DFT results

Q: What does WC give for the (110) surface of Ba2Mg3Pt2 [C2/m] (4.0 Å film)?
A: The vacuum work function is 2.19 eV.

Task: estimate the hybrid DFT (HSE06) result for the (11-20) face of Ti3Cu4Al2 [P-3m1, trigonal] (4.2 Å film).
Answer: vacuum work function 3.92 eV

Task: estimate the hybrid DFT (HSE06) result for a (110) film of YZrZn2 (about 7 Å thick (on the ordered crystal's own axes), with La for the outermost Y).
Answer: vacuum work function 3.14 eV

Task: estimate the hybrid DFT (HSE06) result for the (10-10) face of Ca3PdGa3Ge2 [P-62m, hexagonal] (17.9 Å film).
Answer: vacuum work function 3.12 eV

Task: estimate the DFT (r2SCAN) result for the (1 1 0) face of Sc2RuZn2 [I4/mmm, tetragonal] (6.8 Å film).
Answer: vacuum work function 4.15 eV

Task: estimate the DFT (PBEsol) result for the (110) surface of Ta4Rh [I4/m] (5.0 Å film).
Answer: vacuum work function 4.16 eV

Q: What does DFT (r2SCAN) give for the (11-20) face of ordered In0.75Ga0.25N [R-3m, rhombohedral] (6.4 Å film)?
A: The vacuum work function is 4.77 eV.

Q: What does DFT (r2SCAN) give for the (0 0 1) face of Rh5NiIn6 [P2/m, monoclinic] (13.7 Å film) (remark: doubtful: the k-mesh, or the interpolation on it, may be too coarse)?
A: The vacuum work function is 4.61 eV.